Q: What does GGA-PBEsol give for BiMgN4SbZn [I-4m2]?
A: The density is 8.055 g/cm^3, the average nearest-neighbor distance is 2.276 angstrom, the lattice parameter a is 4.570 angstrom, the cell parameter along the c axis is 9.406 angstrom, the average distance between Mg and its 6 nearest neighbours is 2.283 angstrom and the average distance between Zn and its 6 nearest neighbours is 2.335 angstrom.

Task: estimate the SevenNet-l3i5 (machine-learned potential) result for BaMn2O6Sr [P6_3/mmc] (remark: not the ground state).
Answer: V/N 12.9 Å³/atom

Task: estimate the LAK result for a (11-20)-oriented surface of Al2PSb [P3m1] (12.3 Å thick).
Answer: ionization energy 4.96 eV

Q: What does GGA-PBEsol give for a (11-20)-oriented surface of Al3As2Sb [P3m1] (8.3 Å thick)?
A: The ionization energy is 5.13 eV.

Task: estimate the GGA-PBE result for a neutral Ag vacancy in AuAg [R-3m] (32-atom cell).
Answer: density of states within about 0.4 eV of the Fermi energy 0.280 states/eV per atom

Task: estimate the GGA-PBE result for a thin film exposing the (11-20) face of Ti (about 9 Å thick, with tantalum in place of the outermost titanium).
Answer: density of states within about 0.2 eV of the Fermi energy 1.574 states/eV per atom

Q: What does r²SCAN give for titanium on the tungsten site in Mo2TaW [P2/m] (dopant: Ti, 12.5%)?
A: The density of states within about 0.4 eV of the Fermi energy is 0.469 states/eV per atom.

Q: What does GGA-PBEsol give for a (100) film of HfO2 (about 10 Å thick)?
A: The ionization energy is 7.20 eV.

Task: estimate the PBEsol+D3(BJ) result for Ga4SSeTe2 [P3m1] (remark: doubtful: it includes the strain energy of another functional's geometry).
Answer: formation energy from the elements -0.39 eV atom⁻¹

Task: estimate the GGA-PBE result for L10 CuNi [P4/mmm] (remark: doubtful).
Answer: V/N 11.4 Å³/atom

Task: estimate the RPBE result for the (010) surface of RhSi [P21/c] (9.2 Å film) (remark: doubtful: it includes the strain energy of another functional's geometry).
Answer: E_surf 1.62 J m-2

Task: estimate the PBEsol+D3(BJ) result for a neutral selenium-on-tellurium antisite defect in SeTeZn2 [P-4m2] (32-atom simulation cell).
Answer: computed largest gap near EF 1.114 eV and computed energy gap between occupied and unoccupied states 1.114 eV
In experiments on undoped ZnSe0.5Te0.5 (alloy, F-43m), the band gap is 2.12 eV.

Q: What does HSE06@PBE give for a thin film exposing the (10-10) face of AsGa (approximately 10 Å thick)?
A: The ionization energy is 5.28 eV.

Task: estimate the PBE+D3 result for a (100)-oriented surface of CuGaS2 [Pmn2_1] (7.5 Å thick).
Answer: computed band-gap energy 1.23 eV
As measured, bulk CuGaS2 (chalcopyrite, I-42d) has a band gap of 2.5 eV (298 K).

Task: estimate the r²SCAN result for GeSi2Sn [P3m1].
Answer: density of states within about 0.4 eV of the Fermi energy 0.080 states/eV per atom

Task: estimate the CHGNet 0.3.0 (machine-learned potential) result for Nb2O8TaV [P-1] (remark: doubtful: the cell and its end members may not have kept one structure).
Answer: TaNb3O8–TaV3O8 mixing energy (C2/m endmembers as reference) -91.36 meV/atom

Task: estimate the r²SCAN result for a (001)-oriented surface of orthorhombic BF4Na (10.3 Å thick).
Answer: average nearest-neighbor distance 1.547 angstrom, extent of the slab's atomic coordinates along the surface normal 9.011 angstrom and minimum atomic pair distance r_min 1.389 angstrom

Task: estimate the PBE+D3(BJ) result for Hf6S6Te5Se [P31m].
Answer: V/N 24.6 Å³/atom

Task: estimate the MACE-MPA-0+D3(BJ) (machine-learned potential) result for Al4LaO12Y3 [Im-3m].
Answer: formation energy from the elements -3.49 eV atom⁻¹

Task: estimate the HSE result for a (100)-oriented surface of Pb2SSe [Pmn2_1] (4.3 Å thick).
Answer: electron affinity 2.97 eV

Task: estimate the GFN1-xTB (tight binding) result for nitrogen on the sulfur site in Nb2SSe3 [P3m1] (1 of 4 replaced).
Answer: density of states within about 0.4 eV of the Fermi energy 0.960 states/eV per atom

Task: estimate the EAM (force field) result for a (11-20)-oriented surface of L11 CuPt [R-3m] (6.8 Å thick).
Answer: E_surf 2.61 J m-2

Task: estimate the SCAN result for 1T-TiSe2 [P-3m1].
Answer: density of states within about 0.2 eV of the Fermi energy 0.239 states/eV per atom and Fermi velocity averaged over the Fermi surface 3.958 10⁵ m/s

Q: What does GGA-PBE give for the (11-20) surface of LiNbO3-type LiOsO3 [R3c] (5.0 Å film) (remark: doubtful: it includes the strain energy of another functional's geometry)?
A: The E_surf is 1.18 J m-2.